Simulation summary

Within r2SCAN+rVV10, Cs2CdSnTe4 (10-1) (C2/c) is found to have a surface energy of 0.22 J/m2.

Ag3SnGe3SiP6 (201) (Fmm2) was studied in r2SCAN+rVV10 (remark: may be polar), where its surface energy equals 1.05 J/m2.

Mn2Fe2AsSe2 (001) (P4/nmm) was studied in r2SCAN, where its surface energy equals 0.31 J/m2.

gamma-Ni2SiO4 (100) was studied in r2SCAN+U (remark: may be polar), where its surface energy equals 2.41 J/m2.

Sr3PbO4 (310) (I-43m) was studied in r2SCAN, where its surface energy equals 0.66 J/m2.

Na7Ca2Pd (111) (Cmcm) was studied in r2SCAN, where its surface energy equals 0.34 J/m2.

Ag3Au3Ge10P12 (11-20) (R3m) was studied in r2SCAN (remark: perhaps lowered by a distortion), where its surface energy equals 0.92 J/m2.

2H-MoTe2 (0001) (P63/mmc) was studied in r2SCAN+rVV10, where its surface energy equals 0.17 J/m2.

CrMoSe2S2 (11-28) (P-6m2) was studied in r2SCAN+rVV10, where its surface energy equals 1.01 J/m2.

The (01-15) surface of BiSb (R3m) was studied in r2SCAN+rVV10, where its surface energy equals 0.45 J/m2.

Within r2SCAN, Y5Ge6 (010) (Cmmm) is found to have a surface energy of 0.79 J/m2.

Within PBEsol, Zr3NbN2 (120) (Amm2) is found to have a surface energy of 2.24 J/m2.